Compound	Space group	Case	Functional	Remark	Formation energy [eV/atom]
Nb2TaRu3	P4/mmm, tetragonal	-	PBEsol	doubtful: it includes the strain energy of another functional's geometry	-0.22
Ru3Ga	I4/mmm, tetragonal	-	PET-OMat-S (machine-learned potential)	-	0.02
Rh2CoPtAl4	Cmmm, orthorhombic	-	r2SCAN+rVV10	doubtful: it includes the strain energy of another functional's geometry	-0.98
MgZn2O3	Cm, monoclinic	Cm site ordering, fraction of unlike pairs = 44%	r2SCAN+D4	doubtful: it includes the strain energy of another functional's geometry	-2.12
Pb3ZrTi2O9	P4/mmm, tetragonal	-	MACE-MPA-0+D3(BJ) (machine-learned potential)	-	-2.51
In3AlSbAs3	Pmm2, orthorhombic	-	MS2	doubtful: it includes the strain energy of another functional's geometry	-0.24
ScCu2	I4/mmm, tetragonal	-	revTPSS	doubtful: it includes the strain energy of another functional's geometry	-0.21
Al2B2N3P	P3m1, trigonal	-	LDA	doubtful: it includes the strain energy of another functional's geometry	-0.70
HfTa2C3	P-3m1, trigonal	-	r2SCAN	-	-0.91
Ni6BSn2	P-62m, hexagonal	-	PBEsol	-	-0.22
SrLa2Fe2O7	I4mm	-	PBE+U	-	-2.88
titanium aluminum carbide 312 MAX phase	-	-	PBE	-	-0.84